ωB97M-V//ωB97X-D3(BJ) predicts that the gas-phase dissociation Zr(NMe2)3(SMe)⁺ → Zr(NMe2)2(SMe) + NMe2⁺ (rearranged) (remark: not checked against measurements) has a dissociation energy at 0 K of 2.49 eV.
ωB97M-V//ωB97X-D3(BJ) gives the gas-phase dissociation ScCl2(OSiMe3)⁻ → ScCl(OSiMe3)⁻ + Cl (remark: not checked against measurements) a dissociation energy at 0 K of 5.50 eV.
ωB97M-V//ωB97X-D3(BJ) predicts that the gas-phase dissociation Mo(acac)3⁺ → Mo(acac)2⁺ + acac (acac: acetylacetonato) (remark: not checked against measurements) has a dissociation energy at 0 K of 4.25 eV.
ωB97M-V//ωB97X-D3(BJ) gives the gas-phase dissociation SbH(iPr)2⁻ → Sb(iPr)2⁻ + H (remark: not checked against measurements; the ion is at best metastable) a dissociation energy at 0 K of 1.05 eV.